First-principles data

When CaMo2O4 [Fd-3m] is calculated with r2SCAN+U, the V/N is 13.7 A^3/atom.
We ran HSE06 on Ba5OS4 [I4] and found that its V/N is 30.8 A^3/atom.
We ran r2SCAN on LaIrPdGe2 [P4/nmm] and found that its V/N is 19.2 A^3/atom.
When TlCrO3 [Pnma] is calculated with r2SCAN+U+rVV10, the V/N is 11.0 A^3/atom.
When Hf4Ni3Rh [Pmm2] is calculated with r2SCAN, the V/N is 16.5 A^3/atom.
We ran r2SCAN on Mg3TiNi2 [Fd-3m] and found that its V/N is 16.1 A^3/atom.
We ran PBEsol on Ca3Rh4Ga4 [I-43m] and found that its V/N is 19.6 A^3/atom.
We ran r2SCAN+rVV10 on Hg3BeSe4 [P-43m] and found that its V/N is 25.5 A^3/atom.
When C15b HfNi5 is calculated with r2SCAN+rVV10, the V/N is 11.9 A^3/atom.
We ran r2SCAN on ordered TbSe0.5S0.5 [R-3m] and found that its V/N is 22.7 A^3/atom.
We ran r2SCAN on Fe2Al13 [P-1] and found that its V/N is 14.9 A^3/atom.
When Ag2CdSiO4 [I-4] is calculated with r2SCAN, the V/N is 13.3 A^3/atom.
We ran r2SCAN+rVV10 on magnesium hexafluorotitanate [R-3] and found that its V/N is 12.3 A^3/atom.
When Nb3C [P6322] is calculated with r2SCAN, the V/N is 15.4 A^3/atom.
When In3GeO6 [R-3] is calculated with r2SCAN, the V/N is 12.6 A^3/atom.
When diiodine hexaoxide [P-1] is calculated with r2SCAN+D4, the V/N is 13.6 A^3/atom.